| Crystal | Theory | Remark | Result |
|---|---|---|---|
| tetragonal Ti2N(210) on cubic ZnS(110) | r2SCAN+rVV10 with HSE06 band edges | this method failed a lab check: a barrier's change between two metals on one substrate | electron barrier 1.42 eV; hole barrier 1.98 eV |
| ScSi on InP(110) | r2SCAN | - | interface energy -0.0790 J/m² |